At the harmonic transition-state theory on rev-vdW-DF2 level, the reaction Co(tmeda)Cl2* → CoCl2* + tmeda* on Co/Si-terminated CoSi(100) precovered with 14.1 Si per nm² (1.56 nm² cell, tmeda: tetramethylethylenediamine) (remark: this method missed its lab check on clean surfaces' barriers; the surface itself rearranges; a lower path, on which other bonds change too, may exist; only an estimate, as no saddle converged; may be too fast, as any rise to the separated fragments isn't counted; further bonds break past the saddle) shows a log10 of the reactive sticking coefficient at 300 °C of 0.0. At the LC-ωPBE-D3(BJ)/SMD//B3LYP-D4 with no outer waters level, the complex-formation equilibrium Y(C₂O₄)(H₂O)₇⁺ + C₂O₄²⁻ = Y(C₂O₄)₂(H₂O)₄⁻ + 3 H₂O in aqueous medium (ligand, in any protonation state: oxalate) (remark: the same calculation in ωB97M-V/SMD missed its lab check; the method's mean absolute error on like measurements is 10.4 log units) shows a binding constant expressed as log10 K at 25 °C of 16.6. At the r²SCAN level, zinc oxide (ZnO) (P6₃mc, hexagonal) (wurtzite structure, in compression along [2-1-10], other stresses relaxed) shows a transverse strain along [0001] at 12% compressive strain of 2.7 %. According to rev-vdW-DF2, CH₃ adsorbed on silicon-terminated IrSi(011) (lattice axes b < a < c) with a precoverage of 7.6 Si per nm² (1.57 nm² cell) has a shortest C-Si distance (adsorbate C, surface Si) of 1.89 Å and a carbon–hydrogen bond length in the adsorbate of 1.10 Å. According to RPBE-D3//r2SCAN+rVV10, CH₄ on alpha-cristobalite SiO₂(101) bearing 4.9 surface Si-H bonds per nm² (coverage 0.61 per nm², intact) (remark: not checked against measurements) has an adsorbate binding energy Eb (more negative = stronger binding) of -0.15 eV. According to B3LYP-D4/C-PCM with 12 explicit outer waters, [Sn(H₂PO₄)₂(OH)₂(H₂O)₂](aq) (octahedral, singlet, ligand bound by 2 phosphoryl O, protonated at phosphoryl O ×4; ligand, in any protonation state: phosphate) has a Sn–O(ligand phosphoryl) bond distance (mean) of 2.077 Å, a ⟨r(Sn–OOH)⟩ of 2.032 Å, a mean tin–oxygen distance for inner-sphere water ligands of 2.157 Å, a number of solute–outer water hydrogen bonds with the solute as donor of 6 and a no. of H-bonds accepted from outer H₂O of 6. According to HSE06 ΔSCF on r2SCAN+rVV10 geometries, a C atom (in a molecule with no bond to the surface; bonded to 3 H and Si; one of 2 alike) of intact adsorbed SiMe2(NMe2)2 on amorphous Si₃N₄ bearing 4.3 NH₂ groups and 4.3 NH groups per square nanometer (coverage 0.86 per nm²) (remark: not checked against measurements; one small patch, and a learned potential made the glass; the surface is metastable, as it has a lower form) has a C 1s XPS chemical shift vs. C bonded to 3 H and one Si in gas-phase BDMADMS of -0.56 eV. At the G0W0 from r2SCAN + r2SCAN relaxation energies level, the nickel interstitial in C-type Sc₂O₃ (remark: a lower state may be missing; less sure for a partly filled d or f shell; an unsure finite-size correction; the carriers may be the host's own; a charge may not be stable; the host's gap may be too narrow; not converged with the cell's size; not checked against measurements) shows a transition level (+4/+3) above Ev of 0.60 eV. At the LAK on r2SCAN geometries level, a Ga atom (bonded to 5 O at 1.85 to 1.99 Å) in amorphous In-Ga-Zn oxide (In:Ga:Zn = 2:3:1) (defect-free, quenched sample 4) (remark: such values missed their lab check; a learned potential made the glass; the sign means little, as η is near 1) shows a ⁷¹Ga quadrupole coupling constant (C_Q) of -7.1 MHz. According to optB88-vdW//rev-vdW-DF2, bond scission in RuCl₂(CO)₃* yielding RuCl(CO)₃* + Cl* on Al-terminated RuAl(100) after adsorption of an additional 14.9 Al atoms nm⁻² (1.07 nm² cell) (remark: the same calculation in rev-vdW-DF2 missed its lab check on clean surfaces' barriers; it may split as it lands; the layer is metastable; a lower path, on which other bonds change too, may exist) has an Ea from the adsorbed reactant of 0.70 eV. According to HSE, an O atom (bonded to 3 Hf at 2.05 to 2.08 Å; 1.4 Å from the defect's centre; 2.6 Å into the amorphous HfO2 from the SiO2/HfO2 interface nearest the channel's upper face) at an O vacancy (charge 0; 1.6 Å into the amorphous HfO2 from the SiO2/HfO2 interface nearest the channel's upper face) in a stack of HfO₂/SiO₂/(001) Si heterostructure (remark: one small model of the interface; atoms move off their sites; the defect has rebonded away from its first site) has a ground-state IAO charge of O of -0.74 e. At the PBEsol ΔSCF on r2SCAN+rVV10 geometries level, a C atom (bonded to 3 H and C; one of 3 alike) of intact adsorbed tBuCOOH on pristine Ru(0001) (coverage 0.99 per nm²) (remark: not checked against measurements; the hole is probably overscreened in this small cell; a charge-transfer final state, so the main line may lie higher) shows a core-level C 1s binding-energy shift (relative to C bonded to 3 H and C in gaseous tBuCOOH, a mean over 3 such atoms, after adding the adsorbate-free surface's work function) of 0.06 eV. At the HSE06//r2SCAN+rVV10 level, a single S adatom on monolayer 1T-ZrS2 (remark: the same calculation in r2SCAN+rVV10 missed its lab check on barriers) shows a surface migration energy by the hopping mechanism, easiest direction of 0.682 eV. According to optB88-vdW//rev-vdW-DF2, SiH₃SiH₂SiH₂ adsorbed on Si-terminated RhSi(011) (MnP type, axes b < a < c) carrying 12.6 preadsorbed Si per nm² (1.58 nm² cell) (remark: the same calculation in rev-vdW-DF2 missed its lab check on clean surfaces; the search may have missed a lower arrangement of the layer) has a formation energy referenced to gas-phase SiH₄ and H₂ of -0.87 eV and a ΔE_ads relative to the clean surface (positive = weaker adsorption) of 0.67 eV. At the RPBE//rev-vdW-DF2 level, atomic C adsorbed on Ir(100) (remark: the same calculation in rev-vdW-DF2 missed its lab check) shows a formation energy referenced to gas-phase CH₄ and H₂ of 1.21 eV. At the HSE06 on r2SCAN geometries level, an O atom (neighbours Ga at 1.88 Å (which has 4 O), Ga at 1.91 Å (4 O), In at 2.19 Å (4 O); 2.44 Å from the defect) at an O vacancy holding one H (charge 0; as H on metal; the missing O was bonded to 3 In; nearest metals In at 2.1 Å, In at 2.2 Å, In at 2.3 Å, Ga at 3.0 Å and Zn at 3.4 Å) in amorphous In-Ga-Zn oxide (In:Ga:Zn = 4:2:3) (remark: a learned potential made the glass; it may ionize in a larger cell; this form is never the stable one in HSE06) shows a site-projected s spin magnetisation (PAW sphere) of 0.012 electrons and an on-site p spin magnetisation within the PAW radius of 0.050 electrons.